Computed values

r2SCAN predicts that SnCdCu2Se2S2 (space group C2, no. 5) has a Sn 5p orbital occupancy per atom of 2.0, a Se 4p orbital occupancy per atom of 4.8, a mean energy of the filled selenium 4p states measured from the valence band edge of -3.52 eV, a S 3p orbital occupancy per atom of 4.9 and a mean energy of the filled sulfur 3p states measured from the valence band edge of -4.06 eV.
r2SCAN predicts that LiWSbO6 (space group Pbcn) has a shortest W–O bond length of 1.74 Å, a shortest Sb–O bond length of 1.98 Å and a shortest Li–O bond length of 2.09 Å.